Simulation summary

When CsPrSe2 (space group R-3m) is calculated with an optimally tuned hybrid (remark: 4f levels left out), the calculated energy band gap is 3.25 eV.

We ran r²SCAN+rVV10 on Ba7Bi4O (space group C2/m) and found that its bulk modulus B0 is 23 GPa.

We ran r²SCAN+U+rVV10 on LiCrGeO4 (space group Imma) and found that its bulk modulus B0 is 153 GPa.

When LaNb4O6 (space group P4/mmm) is calculated with r2SCAN, the total magnetic moment per atom is 0.00 μ_B/atom.

When LuGa3(NO2)4(NO3)16(100) (space group I-4) is calculated with r²SCAN+rVV10, the γ_surf is 0.23 J/m^2.

When Cu2InBSe4 (space group I-4) is calculated with r²SCAN+rVV10, the G is 32 GPa and the modulus of elasticity in tension is 85 GPa.

We ran the study of a defect (r²SCAN+rVV10, against HSE06's band edges) on Al in an interstitial position (Al_i) in ordered Sb2Se1.5S1.5 (space group Pmc21) and found that its ΔEf of the defect at midgap under optimal growth conditions for its formation is 0.96 eV and its interstitial E_f at EF = Eg/2 (elemental chemical potential) is -1.45 eV.

We ran r2SCAN on LaPd2Ge2 (space group I4/mmm) and found that its E_form is -0.89 eV/atom.